Computed values

In the lab, Sn (I41/amd) shows a Vickers hardness of 5 kgf/mm², or 0.049 GPa, a longitudinal speed of sound of 3.32 km/s (298 K) and a transverse speed of sound of 1.67 km/s (298 K). In the lab, Sn (tetragonal, I41/amd) shows a Poisson's ratio of 0.33 (298 K). Within DFT-PBEsol, hexagonal diamond Sn (space group P63/mmc) is found to have an elastic constant C33 of 88.25 GPa, an elastic constant C44 of 18.53 GPa, a Poisson's ratio (Hill average) of 0.272, a Vickers hardness (empirical estimate) of 3.436 GPa, a longitudinal speed of sound in a polycrystal of 3.583 km/s and a transverse speed of sound in a polycrystal of 2.005 km/s.

Zr2Sr2N5 (space group #123) was studied in LDA (VWN), where its density of states within about 0.2 eV of the Fermi level equals 0.571 states/eV per atom.

Within HISS, C6H15N3O7 (space group P21) (at 2 GPa) is found to have a calculated band gap of 6.23 eV.

Bi2FeNb6 (space group #189) (biaxial ε∥ = -3%, (11-20) plane) was studied in DFT-r2SCAN, where its volume equals 18.5 Å³ per atom.

Ni2PtCoFe2 (space group #99) was studied in DFT-PBEsol, where its shear modulus (Hill average) equals 90.53 GPa, its Young's modulus (Hill average) equals 239.3 GPa, its elastic constant C11 equals 396.9 GPa, its elastic constant C12 equals 111.8 GPa, its elastic constant C13 equals 178.3 GPa and its elastic constant C33 equals 288.4 GPa.

Within DFT-PBEsol, Ni4SnSb (space group P4mm) is found to have a lowest optical phonon at the zone centre (negative if imaginary) of 97.89 cm⁻¹.

Within mBEEF, CuNi2InSb (space group P3m1) is found to have a formation energy of -0.19 eV per atom.

Within DFT-r2SCAN, Ti5ZrN8 (space group #65) (in the unit cell of ZrTi5O8) is found to have a mean distance to the nearest neighbour of 2.049 Å and a mean distance from the N site to its first shell of neighbours of 2.083 Å.

Within HISS+SOC, C10H12Sb2O4 (space group P-1) (remark: doubtful) is found to have a hole mass (harmonic mean over directions) of 3.013 m_e.

Within PBEsol+SOC, InNiLa2Mg (space group #123) is found to have a volume of 27.1 Å³ per atom.

Within DFT-HSE06, Ni4Co2Fe3Mn (space group #25) is found to have a calculated band gap of 0.00 eV.

Cu5Ta3 (space group #123) was studied in DFT-r2SCAN, where its density of states within about 0.2 eV of the Fermi level equals 0.787 states/eV per atom.

BiAsTe3 (space group R3m) was studied in optB86b-vdW, where its calculated band gap equals 0.32 eV.

Hg3CdS4 (space group #215) was studied in DFT-r2SCAN (remark: doubtful: the gap is so narrow that the bands may be inverted), where its electron effective mass equals 0.03 electron masses.

NaGeP (space group P63mc) was studied in DFT-HSE06, where its calculated smallest direct gap equals 1.976 eV.

Within DFT-r2SCAN, T′-Ni3La4O8 (at 2 GPa) is found to have a density of states within about 0.4 eV of the Fermi level of 0.214 states/eV per atom.